First-principles data

compound  case  functional  remark  lower-bound log₁₀ uptake-rate ratio, TiN(100)/SiO2, at 250 °C  lower-bound log₁₀ uptake-rate ratio, TiN(100)/SiO2, at 350 °C  upper limit of the base-10 logarithm of the uptake rate on TiN(100) relative to SiO2 at 250 °C  upper limit of the base-10 logarithm of the uptake rate on TiN(100) relative to SiO2 at 350 °C
bare TiN(100) versus amorphous SiO2 with 4.1 OH per nm²  initial uptake of tricarbonyl(trimethylenemethane)ruthenium after the inhibitor 1-hexyne (100 Pa; a full layer wherever it stays), precursor at 10 Pa  transition-state theory on r2SCAN+rVV10 (no better than guessing on published processes)  this method missed its lab check on sticking probabilities; first steps on ideal surfaces, not a film's selectivity; one patch of a glass that a learned potential made; the limits are for a further step that takes 1 s or no time; the reference surface relaxed to a lower form; the slab has a lower form; this approach missed its lab check on selectivity; uptake on TiN(100) is rough  -21.7  -20.1  -18.6  -13.7